crystal  symmetry  system  method  remark  axial hyperfine parameter b of ⁹¹Zr (defined by A∥ = a + 2b) [MHz]
monoclinic zirconium(IV) oxide  P21/c  Mn(Zr) defect, charge 0, spin 3/2, about C1 symmetry, nucleus: Zr with 7 O at 2.04 to 2.26 Å, 3.12 Å from the atom with the most spin  HSE06  hardly checked against measurements for such a metal; the isotropic part lacks core polarization  -0.68
ordered Hf0.5Zr0.5O2  Pc  La(Hf)–H(i) complex, polar orthorhombic phase, Hf and Zr in alternate (001) planes, charge -1, spin 1/2, about C1 symmetry, nucleus: Zr with 7 O at 2.07 to 2.30 Å, with the most spin  PBEsol on HSE06 geometries  hardly checked against measurements for such a metal; this charge is never the stable one; the orbital term is left out, and may be large; the isotropic part lacks core polarization  -14.7
hafnium(IV) oxide (HfO2)  Pca21  Ti(Hf)–Zr(Hf) complex, charge -1, spin 1/2, about C1 symmetry, nucleus: Zr with 7 O at 2.04 to 2.30 Å, part of the defect, 3.73 Å from the atom with the most spin  HSE06  hardly checked against measurements for such a metal; the electron may be partly the host's own; the isotropic part lacks core polarization  -0.19
zirconium(IV) silicate (ZrSiO4)  I41/amd  F(O)–H(i) complex, charge -1, spin 1/2, about C1 symmetry, nucleus: Zr with 7 O at 2.19 to 2.35 Å and 1 F at 2.30 Å, with the most spin  PBEsol on HSE06 geometries  hardly checked against measurements for such a metal; the orbital term is left out, and may be large; the isotropic part lacks core polarization  17.6